Calculated properties

Formula, Symmetry, System, Theory, Remark, Result
reaction AlH3(N(CH3)3)* → AlH2(N(CH3)3)* + H* on Al/Ni-terminated NiAl(110) precovered with 3.0 (EtCp) per nm², -, surface cell area 1.64 nm², rev-vdW-DF2, this method missed its lab check on clean surfaces' barriers; the clean surface's cell may differ in width, "transition-state destabilisation relative to the clean surface, both energies referenced to the gas (positive = less stable) 0.86 eV"
germanium-I, -, "Cd_Ge, at the measured lattice, charge 0, spin 1, about C3v symmetry, nucleus: Ge with 4 Ge at 2.41 to 2.45 Å, 2.41 Å from the atom with the most spin, mean of 3 alike", DD-PBE0 on HSE06 geometries, probably depends on the cell's size; sensitive to the k-mesh; the isotropic part lacks core polarization, isotropic ⁷³Ge hyperfine constant 0.80 MHz; anisotropic ⁷³Ge hyperfine coupling constant b (A∥ = a + 2b) -0.27 MHz
reactant complex of the gas-phase ligand exchange MoHCp(CO)3 + Al(CH3)3 → Mo(CH3)Cp(CO)3 + AlH(CH3)2, -, in the singlet electronic state, ωB97X-D3(BJ), -, entropy relative to the separated reactants at 298 K and 1 bar -166.8 J/(mol K); net Hirshfeld charge on the first reactant moiety 0.24 e
α-cristobalite SiO₂(101) with 4.9 ≡Si-OH per nm² (one OH per surface Si bearing it), -, "etch step (*NH)3SiF + HF(g) + HF(g) → (*NH)2SiF2 + *NH2 + HF(g) (HF breaking the Si-N back bond, with a second HF as the proton's relay; NH in place of three of the site's O neighbours), 1.63 nm² surface cell", HSE06-D3(BJ)//r²SCAN+rVV10, r2SCAN+rVV10 missed its lab check on barriers; a higher saddle may lie on the way; the saddle covers only a later part of the step, reaction barrier with respect to the adsorbed reactant 0.48 eV; TS energy relative to separated reactants -0.56 eV
a single Ge adatom on W(100), -, -, r²SCAN+rVV10, the slab's magnetism may be an artefact, "nearest-neighbour distance to W at the saddle point for the most facile hop 2.51 Å; adatom height at the transition state of the easiest hop, relative to the clean surface's outermost atom 1.83 Å; QTAIM (Bader) charge at the saddle point of the lowest-barrier hop -0.36 e; adatom local spin magnetic moment, magnitude, by Hirshfeld analysis at the saddle of the minimum-barrier hop 0.00 Bohr magnetons"
wurtzite aluminum nitride, -, "Feᵢ, defect charge +3, spin moment 1 μB, scattering by free carriers excluded, direction-averaged", PBEsol (partly with r²SCAN force constants) + T-matrix and Boltzmann transport, the same calculation in r2SCAN missed its lab check on dopants that give free carriers; the defect's scattering is probably a little low; leaves out scattering by the defect's spin or reorientation, "lattice thermal conductivity at room temperature for a defect concentration of 1 × 10¹⁷ cm⁻³ 312 W/(m K); 300 K lattice thermal conductivity at a defect density of 1E18 cm-3 306 W/(m K); κL at room temperature with 1 × 10¹⁹ defects/cm³ 263 W/(m K); κph (T = 300 K, N_def = 1 × 10²⁰ cm⁻³) 136 W/(m K); κL at room temperature with 1 × 10²¹ defects/cm³ 45.2 W/(m K)"
reaction Ru(dmbd)* → Ru* + dmbd* on Al/Ru-terminated RuAl(110), -, "dmbd: 2,3-dimethylbutadiene", optB88-vdW//rev-vdW-DF2, the same calculation in rev-vdW-DF2 missed its lab check; a much lower path may exist; DFT didn't follow the whole path, Ea from the adsorbed reactant 1.23 eV
reaction Ru(C2H5)Cp(CO)2* → Ru(CH3CH)Cp(CO)2* + H* on Ru(10-15) precovered with 11.8 H per nm², -, surface cell area 1.69 nm², RPBE//rev-vdW-DF2, "the reactant is unbound in this method, so this means little; the top lies below the separated reactants or products", Ea from the adsorbed reactant -0.06 eV
amorphous In-Ga-Zn-O (In:Ga:Zn = 1:4:1), -, "Zn atom (bonded to 4 O; to 5 O without the defect; 2.21 Å from the defect) at an O vacancy holding one H (charge +1; as H on metal; the missing O was bonded to 1 In, 1 Ga and 1 Zn; nearest metals Ga at 1.9 Å, In at 2.2 Å, Zn at 2.2 Å, Ga at 3.4 Å and Ga at 3.6 Å)", r²SCAN, "not checked against measurements; a learned potential made the glass; without the cell's charged background, about 0.2 eV higher per unit of positive charge; with the core hole its sign may differ", "initial-state ΔBE(Zn 1s) vs. the Zn mean in the defect-free film 0.29 eV; Zn 1s binding energy shift without final-state effects, relative to the same atom in the absence of the defect 0.39 eV"
fcc nickel, -, "V_Ni-Mn_Ni pair, most stable configuration on the diffusion path", RPBE, a rival form or path lies close; this method missed its lab check, "minimum principal component of the elastic dipole tensor (positive = expansive) -2.9 eV; P2, elastic dipole tensor eigenvalue with P1 ≤ P2 ≤ P3 (positive for expansion) -1.7 eV; P1 (elastic dipole principal values ordered P1 ≥ P2 ≥ P3, positive for dilatation of the crystal) -1.0 eV"
the gas-phase oxidative addition Ir(EtCp)(CO) + CH3CH2I → Ir(C2H5)(EtCp)I(CO), -, -, transition-state theory with Eckart tunneling on PBE0-D3(BJ)//ωB97X-D3(BJ), "the same calculation in ωB97M-V missed its lab check on rates; needs a change of spin, so may be far slower; overstated, as the saddle lies below the reactants; may be far slower at low pressure; a path in another spin may be far faster; strong spin-orbit coupling is left out; backside and radical paths weren't searched", "log10 k (k in cm³ molecule⁻¹ s⁻¹, 100 °C, singlet path, high-pressure limit) -10.9; log10 k (k in cm³ molecule⁻¹ s⁻¹, 200 °C, singlet path, high-pressure limit) -12.1; log10 k (k in cm³ molecule⁻¹ s⁻¹, 300 °C, singlet path, high-pressure limit) -12.8; log10 k (k in cm³ molecule⁻¹ s⁻¹, 400 °C, singlet path, high-pressure limit) -13.3"
diamond cubic silicon, #227, "Crᵢ-Au_Si pair, charge -1, spin 2, about Cs symmetry, nucleus: Si with 4 Si at 2.32 to 2.42 Å and 1 Cr at 2.51 Å, 2.51 Å from the atom with the most spin", HSE, sensitive to the k-mesh, local spin population from Voronoi analysis 0.078 electrons; spin-up minus spin-down s occupation in the atom's PAW sphere -0.005 electrons; p contribution to the site's PAW-sphere spin magnetisation 0.009 electrons; d-orbital spin population in the atom's PAW sphere 0.011 electrons
"Zn/O co-substituted wurtzite Al₀.₆₇Sc₀.₃₃N (8.33% of cation sites Zn, 8.33% of anion sites O)", -, "unstressed, one Al₂₈Sc₁₆Zn₄N₄₄O₄ SQS, +P to −P along the lowest unconstrained path located, 48 f.u. switched", GGA-PBEsol, not checked against measurements, "transition-state energy for polarization switching, relative to the initial polar state 52.1 meV per formula unit"
monoclinic HfO2, P21/c, "W on Hf's site next to a vacancy of O, on the O site with 3 Hf neighbours at a mean 2.08 Å, net spin 2 μB at charge -2 and 1 μB at charge -3", r²SCAN, the spin is unsure; the host also self-traps holes; such energies were too low in their lab check, "Eem^vert (h⁺ capture, initial q = -3) 3.44 eV"
reactant complex of the gas-phase reaction MoO2Br2 + Si(OH)3(Si(OH)3) → MoO2(Si(OH)3)Br + SiBr(OH)3, -, "singlet; second reactant: a molecular model of an oxygen vacancy, which is an Si-Si bond; surface modeled: silica", ωB97M-V//ωB97X-D3(BJ), not checked against measurements, enthalpy relative to the separated reactants at 298 K -78.4 kJ/mol
"thermal ALD of Cu on Cu(111) from Cu(acac)2, then N2H4", -, "doses: 10 Pa for 2 s then 100 Pa for 10 s, with 5 s purges, acac: acetylacetonate", a mean-field microkinetic model on RPBE//rev-vdW-DF2 (worse than guessing on published processes), "this model missed its lab check; the precursor already loosens a ligand as it lands; the model has no sink for the precursor's carbon, so any that stays limits growth; no growth of Cu; that may be false, as this functional puts deposition too far uphill", net Cu GPC at 100 °C 0.00 atoms/nm²; net Cu GPC at 200 °C 0.00 atoms/nm²; net Cu GPC at 300 °C 0.00 atoms/nm²; net Cu GPC at 400 °C 0.00 atoms/nm²
β-gallia, #12, "S_O-Fe_Ga pair, charge 0, spin 5/2, on the O site with 3 Ga at a mean 1.91 Å and the Ga site with 6 O at a mean 2.00 Å, about C1 symmetry, nucleus: O with 2 Ga at 1.83 to 1.93 Å and 1 Fe at 1.97 Å, 1.97 Å from the atom with the most spin", HSE, -, p contribution to the site's PAW-sphere spin magnetisation 0.107 electrons
amorphous gallium zinc oxide with an atomic Ga:Zn ratio of 5:1, -, "O atom (bonded to 3 Ga; 2.26 Å from the defect) at an O vacancy (charge +2; the missing O was bonded to 3 Ga; nearest metals Ga at 1.8 Å, Ga at 2.0 Å, Ga at 2.4 Å, Ga at 3.2 Å and Ga at 3.2 Å)", r²SCAN, such values missed their lab check; a learned potential made the glass, electric quadrupole coupling constant C_Q of the O-17 nucleus 5.14 MHz; ηQ 0.55
amorphous GeS2, -, "reaction S-S + NH3 → S-NH2 + H-S of one molecule with one S-S bond, at one 2.02 Å bond picked as typical, with the attacked S bonded to 1 S and 1 Ge, and the leaving S to 1 S and 1 Ge at an angle of 105° to the bond, with the molecule beside it, before it reacts", r²SCAN+rVV10, a learned potential made the glass, S···S separation between the attacked centre and the departing atom 2.02 Å; distance from the molecule-derived N to the attacked S site 4.62 Å; distance between the N of the molecule and the transferred H 1.02 Å; d(S_leaving–H_transferred) 4.72 Å
reaction 2 [AlH(CH3)2]2(g) + 1/4 [CuCl]4(g) → CuAl(s) + 2 Al(CH3)3(g) + Al(CH3)2Cl(g) + 2 H2(g), -, -, r²SCAN+rVV10//rev-vdW-DF2, "this method missed its lab check, putting depositions too far uphill", "electronic energy change of the reaction, ΔE -0.46 eV; thermodynamic driving force as ΔG of reaction at 200 °C, each gas at 1 bar -2.42 eV; thermodynamic driving force as ΔG of reaction at 300 °C, each gas at 1 bar -2.80 eV; thermodynamic driving force as ΔG of reaction at 400 °C, each gas at 1 bar -3.18 eV"
"4H-SiC(0001):H, one H atom per outermost Si", -, "reaction Si-H* + AlMe3 → Si-AlMe2* + CH4 (ligand exchange on a hydrogen-ended surface), 0.98 nm² supercell", r²SCAN+rVV10, on the hexagonally stacked one of this polytype's two terraces; charges from the smooth valence density, net charge on the reacting Si atom from Bader analysis of the transition state 1.94 e; net charge on the reacting H atom from Bader analysis of the transition state -0.23 e; net charge on the reacting Al atom from Bader analysis of the transition state 2.23 e; net charge on the reacting C atom from Bader analysis of the transition state -0.57 e
Rh(EtCp)(chd) adsorbed on Rh(211) precovered with 7.9 O per nm², -, "1.78 nm² cell, chd: 1,3-cyclohexadiene", r²SCAN+rVV10//rev-vdW-DF2, "the same calculation in rev-vdW-DF2 missed its lab check on clean surfaces; the layer rearranges into a higher form than its reference, and a lower one may exist; an adsorbate's ring lies on the surface, and has nearly left its metal; the slab's lower magnetic state isn't used", chemisorption or physisorption energy (negative if bound) -1.94 eV; coverage-induced change in adsorption energy from the clean surface (positive if weaker) 2.30 eV
La interstitial in a-Ta₅₀N₃₂O₁₈, -, "initial guess: largest voids, structure relaxed, mean across sites", PBEsol on r²SCAN geometries, not checked against measurements; a learned potential made the glass; the glass settled further at some sites, E_sol vs. bulk La -2.60 eV
"hydroxylated bixbyite In2O3(111), with 3.4 bridging OH per nm²", -, "Ga atom (in C2H6GaO; bonded to O and C, and to 2 O of the surface) of the adsorbed product of the step O-GaEt2* + H2O → O-GaEt(OH)* + C2H6 (earlier: GaEt3 binds at O-H and loses Et as C2H6), coverage 0.56 per nm²", PBEsol ΔSCF on r²SCAN+rVV10 geometries, "its lab check passed, but had no case like this; its calibration, in a metal, may not carry over; the product may have lower forms", "Ga 2p3/2 binding energy (referenced to the vacuum level of the adsorbate-free surface, calibrated to one measured line) 1121.35 eV"
zincblende gallium(III) arsenide, #216, "Si_As-Ga_As pair, charge +1, spin 1, about Cs symmetry, nucleus: As with 4 Ga at 2.43 to 2.47 Å, 4.03 Å from the atom with the most spin, mean of 2 alike", r²SCAN on HSE06 geometries, the ground state is unsure, CQ(⁷⁵As) 17.7 MHz; local spin population from Voronoi analysis 0.052 electrons
gas-phase dissociative ionization e⁻ + HfCl2(OiPr) → HfCl(OiPr) + Cl⁺ + 2 e⁻, -, -, CCSD(T)//ωB97X-D3(BJ), not checked against measurements; the spin-orbit correction may lower a closed shell slightly too much, thermochemical reaction threshold ΔE(0 K) 17.88 eV
reaction Si3H8* → SiH3SiH2* + SiH3* on Si-terminated IrSi(011) (axes b < a < c) precovered with 5.1 F per nm², -, surface cell area 1.57 nm², optB88-vdW//rev-vdW-DF2, not checked against measurements; an adsorbed state may be short-lived; it may split as it lands; a bond is so stretched that an adsorbate may be little more than its pieces, ΔE_rxn (species adsorbed separately) -2.28 eV
amorphous indium zinc oxide with an atomic In:Zn ratio of 2:1, -, "O atom (neighbours In at 2.17 Å (which has 5 O), In at 2.18 Å (6 O), In at 2.20 Å (6 O), In at 2.26 Å (6 O)), pristine, quenched model 4, 1 eV broadening, energies calibrated against the measured ZnO peak", r²SCAN with half a core hole, such values missed their lab check; a learned potential made the glass, O K-edge absorption onset at a cross section of 0.25 Mb 531.44 eV; normalized first moment of the O K-edge XAS spectrum over 528–548 eV 538.37 eV; O K-edge XANES peak energy (peak 1 of 3) 533.7 eV; energy position of oxygen K-edge XANES peak 2 of 3 539.3 eV; photon energy at the 3rd of 3 O K-edge absorption maxima 546.4 eV
a-SiOCN containing 11 at.% H (Si₄₀O₄₀N₁₈C₁₀H₁₄ cell), -, "reaction Si-N + CH3OH → Si-OCH3 + H-N of one molecule with one Si-N bond, single representative site, d(Si–N) = 1.72 Å, attacked Si coordination: 2 O + 2 N, leaving N coordination: 3 Si, ∠Si–N–Si = 122° and 127° to the breaking bond", transition-state theory on r²SCAN+rVV10, not checked against measurements; the glass is a bond-switching model; other bonds change too; may be several orders of magnitude too high; the attacked bond doesn't fully break; no tunnelling or back reaction, log10 of the first-order rate constant in s⁻¹ at 25 °C for a molecule adjacent to the bond -30.5; log10(r/s⁻¹) for the per-bond rate r at 25 °C and an equilibrium gas pressure of 1 bar -37.1
amorphous indium gallium oxide with an atomic In:Ga ratio of 2:1, -, "O atom (neighbours Ga at 1.90 Å (which has 5 O), Ga at 1.99 Å (4 O), In at 2.13 Å (6 O), In at 2.43 Å (6 O); 2.79 Å from the defect) at an O vacancy (charge +2; the missing O was bonded to 1 In and 2 Ga; nearest metals Ga at 2.3 Å, Ga at 2.4 Å, In at 2.4 Å, Ga at 3.1 Å and Ga at 3.1 Å)", LAK with a full core hole on r²SCAN geometries, such values missed their lab check; a learned potential made the glass; the structure isn't a minimum in HSE06; includes a lasting rearrangement of the glass, E_onset(with defect) − E_onset(without defect) for the same atom's O K-edge absorption -0.53 eV; defect-induced shift of the same atom's O K-edge absorption centroid 0.08 eV
hydroxylated anatase TiO₂ (001) facet with 4.7 singly coordinated OH groups per nm², -, "N atom (in C2H8NOTi; bonded to H, 2 C and Ti; donating an H bond to O) of the adsorbed product of the step (O)2Ti(NMe2)2* + H2O → (O)2Ti(NMe2)(OH)* + HNMe2 (earlier: Ti(NMe2)4 binds at O-H and loses NMe2 as HNMe2, then the grafted group loses NMe2 as HNMe2 to another O-H), coverage 0.78 × 10¹⁴ cm⁻²", PBEsol ΔSCF on r²SCAN+rVV10 geometries, "not checked against measurements; the real surface's full reconstruction is left out; one NMe2 had taken a further hydrogen beforehand, which the equation doesn't show; the product may have lower forms", N 1s binding energy shift relative to N bonded to 2 C and Ti in gas-phase TDMAT 3.05 eV
"Al single adatom on one-layer WSe₂, 1.5% biaxial stretch", -, -, r²SCAN+rVV10, this method missed its lab check on barriers; may depend on the cell and k-mesh, lowest hopping diffusion barrier 0.230 eV